DFT results

OH-terminated a-SiO2, 4.1 OH/nm², etch step (*O)3Si(OH) + HF(g) + NH3(g) → (*O)2SiF(OH) + *OH + NH3(g) (HF breaking the Si-O back bond, with NH3 as the proton's relay), one Si at the site coordinated before the step to O at 1.60, 1.63, 1.64 and 1.64 Å, 1.45 nm² simulation cell by ωB97M-V//r2SCAN+rVV10 with a CCSD(T) cluster correction (remark: r2SCAN+rVV10 missed its lab check on barriers; a higher saddle may lie on the way; one patch of a glass that a learned potential made; one site of one small amorphous model; the saddle covers only a later part of the step; the surface is metastable, as it has a lower form) => activation barrier (from the adsorbed state) 0.78 eV, transition-state energy (relative to the separated reactants) -0.77 eV
silicon (100)-(2×1) with a single hydrogen on each dimer atom, etch step (*Si)2(*SiH)SiF + HCl(g) → (*Si)2SiClF + *SiH2 (HCl breaking the Si-Si dimer bond), lateral cell area of 1.18 nm² by ωB97M-V//r2SCAN+rVV10 with a CCSD(T) cluster correction (remark: r2SCAN+rVV10 missed its lab check on barriers) => activation barrier (from the adsorbed state) 1.63 eV, transition-state energy (relative to the separated reactants) 1.40 eV, reverse barrier 2.53 eV, overall barrier (largest rise from any state to a later one) 1.63 eV
amorphous Si3N4 with surface densities of 4.3 NH2 and 4.3 NH per nm², reaction SiMe2Cl2 → SiC2H6Cl* + Cl* (SiMe2Cl2 = dichlorodimethylsilane), lateral cell area: 1.16 nm² by HSE06-D3(BJ)//r2SCAN+rVV10 (remark: r2SCAN+rVV10 missed its lab check on barriers; its edge-sharing tetrahedra may be unusually reactive; one patch of a glass that a learned potential made; the slab has a lower form) => activation barrier (from the adsorbed state) 0.88 eV, transition-state energy (relative to the separated reactants) 0.10 eV
(100)-(2×1) Si0.5Ge0.5 with one H on each dimer atom, etch step (*Si)2(*SiH)GeH + HCl(g) → (*Si)(*SiH)GeHCl + *SiH (HCl breaking the Ge-Si back bond), Ge site with initial d(Ge–H) = 1.54 Å and d(Ge–Si) = 2.40, 2.41, 2.44 Å, 1.22 nm² supercell by RPBE//r2SCAN+rVV10 (remark: r2SCAN+rVV10 missed its lab check on barriers; a lower path may exist; one random arrangement of the alloy; other bonds change too) => activation barrier (from the adsorbed state) 1.79 eV, transition-state energy (relative to the separated reactants) 1.93 eV, reverse barrier (from an intermediate) 0.38 eV, overall barrier (largest rise from any state to a later one) 1.93 eV